According to scalar-relativistic r²SCAN, a pair of neutral V and Os atoms in vacuum (lowest state identified, spin-unrestricted SCF) has an expectation value of the S² operator with the atoms 0.3 Å apart of 8.77, an expectation value of the S² operator with the atoms 0.35 Å apart of 8.76, an expectation value of the S² operator with the atoms 0.4 Å apart of 0.76, an expectation value of the S² operator with the atoms 0.45 Å apart of 3.76, an expectation value of the S² operator with the atoms 0.5 Å apart of 3.76 and an expectation value of the S² operator with the atoms 0.6 Å apart of 3.76.

At the r²SCAN-D4//ωB97X-D3(BJ) level, the gas-phase dissociative electron attachment e⁻ + HfCp2Cl → HfCp2⁻ + Cl (remark: not checked against measurements) shows a reaction threshold energy from thermochemistry at 0 K of 5.05 eV.

At the DD-r²SCAN level, a vacancy of O next to a vacancy of O in bixbyite In2O3 [Ia-3] (net spin 1 μB at charge +3 and 0 μB at charge +2, in a metastable form at charge +3) (remark: one charge is never the lowest (negative U); the pair isn't bound at some charges; the host also self-traps holes; such values missed their lab check) shows a vertical transition energy for radiative hole capture, initial charge state +2 of 1.04 eV and a vertical absorption energy for exciting a valence band electron to the defect at charge +3 of 2.47 eV.

At the r2SCAN meta-GGA level, lanthanum at a substitutional site (LaIr) in cubic iridium (Ir) [No. 225] shows an Ω<sub>rel</sub> (supercell size: 216 sites) of 13.3 Å3, a separation between the defect atom and its nearest Ir neighbour of 2.82 Å and a Bader net charge of the lanthanum atom forming the defect of 1.28 e.

According to a collision-limit estimate on ωB97M(2)//PBE0-D3(BJ) with Lindemann falloff, the gas-phase reaction cyclo[C(CH2CH3)(SiH3)CHCHCHCH] → cyclo[C(SiH3)CHCHCHCH] + C2H5 (remark: not checked against measurements) has a log k upper limit (base 10, k in s⁻¹) at 300 °C and 100 Pa N<sub>2</sub> of -6.8.

At the a collision-limit estimate on ωB97M-V//PBE0-D3(BJ) level, the gas-phase reaction Ru(C6H6)(dmbd) → Ru(C6H6) + dmbd (dmbd: 2,3-dimethylbutadiene) (remark: not checked against measurements; unsure, as CCSD(T) disagrees) shows a common logarithm of an upper bound on the high-pressure-limit rate constant in s⁻¹ at 200 °C of -17.1, a common logarithm of an upper bound on the high-pressure-limit rate constant in s⁻¹ at 300 °C of -10.7 and a common logarithm of an upper bound on the high-pressure-limit rate constant in s⁻¹ at 400 °C of -6.2.

At the RPBE//rev-vdW-DF2 level, the reaction CHCCH* → CHCC* + H* on Mo/Si-terminated tetragonal MoSi2(110) (remark: not checked against measurements) shows a ΔE<sub>r</sub> (each adsorbed species calculated separately) of 1.01 eV.

At the r2SCAN meta-GGA level, a Zn atom (bonded to 3 O; to 4 O without the defect; 2.89 Å from the defect) at interstitial H (charge -1; as a hydroxyl; nearest metals Zn at 2.3 Å, Zn at 2.6 Å, Zn at 2.6 Å, In at 2.7 Å and Zn at 2.9 Å) in amorphous InGaZnO4 (cooled at 3 K/ps) (remark: such values missed their lab check; a learned potential made the glass; metals trap two of the electrons, and in HSE06 such forms are almost never as stable as charge +1; includes a lasting rearrangement of the glass) shows an electric quadrupole interaction constant C_Q(⁶⁷Zn) of 7.7 MHz and an electric field gradient asymmetry parameter of 0.82.

According to ωB97M-V//PBE0-D3(BJ), the gas-phase reaction SiH3(SiMe3) → SiH3 + SiMe3 has a BDE at 298 K of 333.3 kJ/mol, a free energy change ΔG for the reaction at 298 K, 1 bar of 285 kJ/mol, a free energy change ΔG for the reaction at 500 K, 1 bar of 251 kJ/mol and a free energy change ΔG for the reaction at 700 K, 1 bar of 219 kJ/mol.

At the transition-state theory on ωB97M-V//r²SCAN+rVV10 level, MoO2Cl2 adsorbed on a full inhibitor layer of CF3COOH (bound by CF3COOH + OH* → C2O2F3* + H2O; 3.6 per nm²), less one molecule per cell, on a-Al<sub>2</sub>O<sub>3</sub> slab with 7.2 surface OH per nm² (1.11 nm² of surface per supercell) (remark: not checked against measurements; one patch of a glass that a learned potential made; the slab has a lower form; with estimated vibrations) shows a k<sub>B</sub> T² d ln k<sub>des</sub>/dT for molecular desorption at 400 °C of 1.11 eV, a log10 of the rate constant for non-dissociative desorption in s⁻¹ at 250 °C of 7.7, a log10 of the rate constant for non-dissociative desorption in s⁻¹ at 400 °C of 10.2 and a log10 of the rate constant for non-dissociative desorption in s⁻¹ at 550 °C of 11.7.

At the r²SCAN+rVV10 level, hydroxylated α-cristobalite SiO<sub>2</sub>(101) (4.9 single silanols/nm²) after adsorption of 4.9 HF/nm² (periodic surface cell, 1.63 nm² in area) shows an E<sub>VBM</sub> − E<sub>vac</sub> of the slab of -7.99 eV and a LUMO energy of the slab with respect to the vacuum level of -2.30 eV.

According to r²SCAN+rVV10, the band of the symmetric N-H stretch of weakly hydrogen-bonded NH2 bonded to Al and Hf (one mode per cell) at the reacting site after the step N-H* + Hf(NMe2)4 → N-Hf(NMe2)3* + HNMe2 on NH<sub>2</sub>/H-terminated AlN(10-10) (one NH<sub>2</sub> on each surface Al, one H on each surface N) (computational cell 0.9 nm² in area) (remark: the product may have lower forms) has a mean internuclear distance r of the bonds taking part in the stretch of 1.021 Å and a H···N hydrogen-bond length of 2.26 Å.

At the transition-state theory on HSE06-D3(BJ)//r²SCAN+rVV10 level, the ligand transfer F* + Hhfac → hfac* + HF, which hands hfac to a top Y atom (originally bonded to 8 F) on YF3(010) (1.66 nm² cell) (remark: r2SCAN+rVV10 missed its lab check on barriers; the products lie above the transition state) shows a log10 of the reaction rate per free site (s⁻¹) from the gas at 1 Torr and 150 °C of 3.7, a log10 of the reaction rate per free site (s⁻¹) from the gas at 1 Torr and 250 °C of 2.9, a log10 of the reaction rate per free site (s⁻¹) from the gas at 1 Torr and 350 °C of 2.4, a common logarithm of the elementary-step rate constant in s⁻¹ at 150 °C, referenced to the adsorbed state of 6.2, a common logarithm of the elementary-step rate constant in s⁻¹ at 250 °C, referenced to the adsorbed state of 7.6 and a common logarithm of the elementary-step rate constant in s⁻¹ at 350 °C, referenced to the adsorbed state of 8.5.

At the rev-vdW-DF2 level, one O atom filling a monovacancy 1.9 Å beneath the Pd(100) surface (optimized geometry has O off its nominal site) (remark: metastable, as the impurity lies over 1 eV lower away from the site) shows a z(O) − z(top atoms of clean surface) of -2.59 Å, an off-centre displacement of the oxygen atom of 1.19 Å, a closest oxygen–palladium contact distance of 1.99 Å, a Bader net atomic charge Q(O) of -0.65 e and a maximum displacement of the host atoms of 0.14 Å.

According to DFT (PBEsol), bcc tantalum (r2SCAN-relaxed structure) has a G/A (ballistic) across (001) of 1.81 ×10¹⁵ S/m², a G/A (ballistic) across (110) of 1.76 ×10¹⁵ S/m² and a G/A (ballistic) across (111) of 1.76 ×10¹⁵ S/m².

According to harmonic transition-state theory on rev-vdW-DF2, the reaction Ru(acac)3* + O* → Ru(acac)2* + CH3C(O)2CHC(CH3)O* on Ru(0001) (acac: acetylacetonate) (remark: this method missed its lab check on barriers; the saddle is only one stage's, and another may be higher; DFT didn't follow the whole path) has a base-10 logarithm of the per-site reverse rate constant in s⁻¹ at 300 °C and unit coverages of -0.7.